Computed values

Compound	Symmetry	System	experiment	Theory	Remark	Result
InGa3Te2Se2	P3m1	As substituting for Se (site 1 of 2), 12.5% As	-	PBE+D3(BJ)	doubtful: the moment doesn't fit the electron count, so bands are partly filled on this k-mesh	calculated gap between filled and empty levels 0.000 eV
cesium potassium thallium oxide CsKTl<sub>2</sub>O<sub>2</sub>	#2	-	-	MACE-MPA-0+D3(BJ) (machine-learned potential)	-	formation energy -1.09 eV/atom
MoNi intermetallic	#129	(110) face, d<sub>slab</sub> = 11.1 Å	-	EAM (force field)	-	surface energy 1.93 J/m2
titanium tin selenide TiSn<sub>2</sub>Se<sub>6</sub>	#12	-	-	PBE+D3(BJ)	-	formation energy -0.56 eV/atom
Zn<sub>8</sub>SeS<sub>6</sub>O	#216	-	-	MACE-MPA-0 (machine-learned potential)	-	transverse speed of sound in a polycrystal 2.654 km/s; elastic Debye temperature 328.4 K
hafnium zirconium oxide HfZr<sub>3</sub>O<sub>8</sub>	#12	-	-	DFT-PBEsol	-	volume 12.6 Å³/atom
face-centered cubic Pt	-	substitutional Au, 1/27 substitution	-	DFT-PBE	-	lattice constant a 3.975 Å; mean distance from the doped site to its 12 nearest neighbours 2.820 Å; change in volume per atom 0.487 %
Al3P2As	I-4m2	(100) surface, 3.9 Å film	-	DFT-PBE	-	ionization energy 5.79 eV
orthorhombic FeB<sub>4</sub>(010)	-	d<sub>slab</sub> = 10.5 Å	-	DFT (r2SCAN)	doubtful: it includes the strain energy of another functional's geometry	surface energy 3.71 J/m2
cubic BaTiO3	Pm-3m	-	band gap 3.41 eV (thermal gap from high-temperature equilibrium conductivity (above 600 C), conductivity minimum vs PO2)	DFT-PBE	-	calculated band gap 1.76 eV
CuSe2	Pnnm	(010) surface, 12.5 Å film	-	PBE+D3(BJ)	-	work function 5.11 eV
sodium copper sulfide Na<sub>2</sub>Cu<sub>4</sub>S<sub>3</sub>	#12	neutral missing Na atom (13-fold site), 36-atom simulation cell, with respect to the elemental phases	-	PET-OMAD-S+D3(BJ) (machine-learned potential)	-	formation energy 2.34 eV
lanthanum palladium germanide LaPd<sub>2</sub>Ge<sub>2</sub>	#139	-	-	DFT-PBE	-	density of states within about 0.2 eV of the Fermi level 0.555 states/eV per atom
tungsten sulfide WS<sub>2</sub>	-	isolated sheet	-	DFT (r2SCAN)	-	electron affinity 3.80 eV
ZrO2	Pca21	Hf substituting for Zr, 1 in 8	-	MACE-MPA-0 (machine-learned potential)	-	substitution energy -0.59 eV
VFeB2	Amm2	Pt substituting for Fe, 1 in 7	-	DFT-PBE	-	density of states within about 0.4 eV of the Fermi level 0.579 states/eV per atom; spin polarisation near the Fermi level -9.25 %; net spin moment of the cell 10.64 μB; largest spin moment on one atom 1.688 μB
Zn<sub>2</sub>Al<sub>3</sub> intermetallic	#71	-	-	DFT-PBEsol	-	lattice constant a 2.782 Å; lattice constant b 3.922 Å; lattice constant c 14.24 Å; density 4.526 g/cm³; mean distance to the nearest neighbour 2.782 Å; shortest distance between two atoms 2.782 Å
scandium indium aluminum nitride Sc<sub>2</sub>InAlN<sub>4</sub>	#10	substitutional Sn impurity at the In site, 1/4 substitution	-	DFT-PBE	-	calculated widest gap near the Fermi level 1.456 eV; calculated gap between filled and empty levels 0.000 eV
ZrSiC<sub>2</sub>	#160	-	-	PET-OMat-S (machine-learned potential)	-	lowest optical phonon at the zone centre (negative if imaginary) 137.7 cm⁻¹
wurtzite ZnO(10-10)	-	d<sub>slab</sub> = 11.4 Å	-	DFT-PBE	-	mean distance to the nearest neighbour 1.947 Å; distance between the film's outermost nuclei 9.485 Å; shortest distance between two atoms 1.870 Å
MnP-type PdSi	Pnma	(100) surface, 11.1 Å film	-	DFT (LDA)	-	surface energy 2.06 J/m2
scandium sulfide ScS	#71	substitutional Zr impurity at the Sc site, -0.75% equibiaxial strain parallel to (110), Zr doping level 25%	-	DFT (LDA)	-	density of states within about 0.4 eV of the Fermi level 0.541 states/eV per atom
gallium aluminum arsenide Ga<sub>2</sub>AlAs<sub>3</sub>	#8	neutral Ga-on-As antisite defect (next to 1 Al and 3 Ga), 30-atom simulation cell, with respect to the elemental phases	-	DFT-PBE	doubtful: it includes the strain energy of another functional's geometry	formation energy 2.15 eV
SnGeO4	P2/c	neutral Sn vacancy, 24-atom cell, from the pure elements	-	DFT (r2SCAN)	-	formation energy 11.67 eV
Al<sub>2</sub>PAs	#156	-	-	DFT-PBE	-	volume 22.2 Å³/atom
potassium antimonide KSb<sub>2</sub>	#12	substitutional Sr impurity at the K site, Sr doping level: 25%	-	DFT (r2SCAN)	-	lattice constant a 13.01 Å; lattice constant b 4.265 Å; lattice constant c 8.352 Å; mean distance from the doped site to its 11 nearest neighbours 3.811 Å; change in volume per atom -4.636 %
Hf6Ta2TeSSe14	-	free-standing 2D crystal	-	revPBE	-	work function 4.83 eV
molybdenum germanide MoGe<sub>2</sub>	#62	-	-	PBEsol+SOC	-	density of states within about 0.4 eV of the Fermi level 0.143 states/eV per atom
HfSSe	#164	substitutional Sb impurity at the S site, 1/8 substitution	-	r²SCAN+D3(BJ)	doubtful	net spin moment of the cell 0.446 μB; largest spin moment on one atom 0.116 μB
NiAg intermetallic	#123	-	-	EAM (force field)	-	energy of mixing from Ni and Ag in the Fm-3m structure 204.4 meV/atom
tin germanide SnGe	#216	(110) face, film thickness: 10.8 Å, termination: H	-	DFT-PBE	-	surface energy relative to the bulk and H2 molecules 0.322 J/m²
vanadium sulfide VS<sub>2</sub>	#194	isolated sheet, 1-layer	-	PBE+D3(BJ)	-	mean distance to the nearest neighbour 2.349 Å; height between the outermost atoms 2.988 Å; lattice constant a 3.141 Å